[r2SCAN+D3(BJ)+SOC] trigonal HgBi2 [P-3m1, No. 164], (10-10)-oriented surface, 11.7 Å slab: electronic density of states near the Fermi level (within about 0.2 eV) = 0.423 states/eV per atom
[HSE06] monoclinic PdAgF4 [P21/c, No. 14], (001)-oriented surface, 5.6 Å slab (remark: doubtful: a missing or small moment may come from starting with too little spin, or none): electronic density of states near the Fermi level (within about 0.2 eV) = 0.492 states/eV per atom